First-principles data

Formula, Symmetry, Method, Result
FeCaN3, Cmcm, DFT-r2SCAN, volume 12.3 Å³ per atom
LiTiCoSn, F-43m, DFT-PBEsol, hole mass (harmonic mean over directions) 1.327 m_e; shear modulus (Hill average) 77.28 GPa; Young's modulus (Hill average) 194.5 GPa; elastic constant C11 221.6 GPa; elastic constant C12 90.41 GPa
NaCl-type NpTe, -, DFT-r2SCAN, volume 31.2 Å³ per atom
C6H6AlIO2, P-1, rVV10, computed band gap 2.93 eV